Simulation summary

When Cu₂YLaCa₂Se₆ (Pm) is calculated with SevenNet-l3i5 (machine-learned potential) (remark: without LO-TO splitting), the highest Γ-point phonon frequency is 197 1/cm.